Computed values

According to MACE-MPA-0 (machine-learned potential), ordered Mg0.2Cd0.4Zn0.4O (#160) has a GH of 27.99 GPa, an E_VRH of 76.96 GPa, an elastic stiffness coefficient c11 of 147.4 GPa, an elastic stiffness coefficient c12 of 73.21 GPa, an elastic stiffness coefficient c13 of 72.40 GPa and an elastic stiffness coefficient c33 of 200.5 GPa.
According to GGA-PBEsol, NbWCo6 (#187) ((0001) in-plane biaxial strain of -2.4%) has a lattice strain perpendicular to the (0001) planes of 1.556 %.
According to DFT-LDA, ordered In0.2Al0.8As0.8Sb0.2 (#44) (+1.2% [100] uniaxial strain) has a computed smallest valence-to-conduction band gap at the same k-point of 0.805 eV.
At the rVV10 level, ordered W0.25Mo0.75Te2 (#44) shows a minimum optical phonon frequency ω_min at the Γ point (imaginary modes negative) of 22.37 cm⁻¹.
At the PET-MAD-S 1.6 (machine-learned potential) level, TiSiC2 (P3m1) shows an E_form of -0.28 eV per atom.
At the DFT-LDA level, MgZn3SSe3 (Pm) (+2% biaxial strain in the (001) plane) shows a computed smallest valence-to-conduction band gap at the same k-point of 1.475 eV.
According to GGA-PBEsol, CdZn6O7 (R3m) has a theoretical density of 5.935 g/cm3, an average nearest-neighbor distance of 1.975 Å, a unit cell dimension a of 3.250 Å, a unit-cell edge length c of 56.58 Å and a mean Cd-site bond distance (CN = 4) of 2.157 Å.
According to revPBE+U, copper indium oxide (#160) (cell parameters taken from CuGaO2) has an electronic DOS in a window of about ±0.2 eV centered on the Fermi energy of 0.306 states/eV per atom and a Fermi velocity averaged over the Fermi surface of 1.710 10⁵ m/s.